According to HISS, V_Si near the SiO2/Si(001) interface, model 3 (4-fold Si-coordinated site in Si, 0.5 Å away from interface 1, E_F = E_V(Si), μ from elemental Si) (remark: one site in one model; includes a wider rearrangement of the stack; its rebonding leaves an atom further out short of a bond; not checked against measurements) has an E^f (q = -2) of 5.18 eV.